We ran DFT-PBEsol on In<sub>2</sub>LuAlS<sub>6</sub> in R3, no. 146 (in the Y<sub>2</sub>LuAlS<sub>6</sub> lattice) (remark: without LO-TO splitting) and found that its ω<sub>max</sub>(Γ) is 317 cm-1.
When RbBaHgAs in F-43m, no. 216 is calculated with hybrid DFT (HSE06), the volume is 34.2 A^3/atom.
When MoSTe in Cm, no. 8 (-1.5% uniaxial strain parallel to [010]) is calculated with r2SCAN+D3(BJ), the strain energy E<sub>s</sub> is 2.530 meV/atom and the uniaxial stress (tension positive) is -2.501 GPa.
When BCl<sub>3</sub> in P6<sub>3</sub>/m, no. 176 is calculated with PBEsol+D3(BJ), the lowest ω<sub>opt</sub>(Γ) (< 0 if imaginary) is 40.99 cm-1.
When BaSr<sub>2</sub>NiSi<sub>2</sub>O<sub>8</sub> in P-3m1, no. 164 is calculated with DFT (r2SCAN) (remark: doubtful), the hole effective mass m<sub>h</sub>* harmonically averaged over directions is 3.609 m0.
We ran Stillinger-Weber (force field) on Cd<sub>4</sub>Zn<sub>3</sub>S<sub>6</sub>Se in R3m, no. 160 (-0.5% equibiaxial strain in (0001)) and found that its strain energy E<sub>s</sub> is 0.530 meV/atom and its mean biaxial stress (tension positive) is -0.748 GPa.
When AlB2N3 in I-4m2 is calculated with DFT-PBEsol, the volume is 7.3 A^3/atom.
We ran DFT (r2SCAN) on δ-Ga<sub>2</sub>O<sub>3</sub> (P = 1.5 GPa) and found that its low-frequency dielectric constant is 12.1. As measured, Ga2O3 (C2/m) at ambient pressure has a static permittivity of 10 (approximate).
We ran PET-MAD-S 1.6 (machine-learned potential) on Fe<sub>2</sub>GaV in Fm-3m, no. 225 (-1.5% equibiaxial strain in (001)) and found that its lowest ω<sub>opt</sub>(Γ) (< 0 if imaginary) is 233.7 cm-1.
We ran DFT-PBEsol on CeMnGe in P4/nmm, no. 129 and found that its density of states within about 0.4 eV of the Fermi energy is 2.088 states/eV per atom and its highest Gamma-point phonon wavenumber of the calculated cell is 278.6 cm-1.
We ran HSE06+BSE on Lu<sub>2</sub>O<sub>2</sub>Se in P-3m1, no. 164 and found that its n(589 nm) with excitonic effects is 2.416.
When ordered Mg<sub>0.25</sub>Zn<sub>0.75</sub>Cl<sub>2</sub> in C2, no. 5 is calculated with DFT-PBEsol, the bulk elastic modulus is 6 GPa.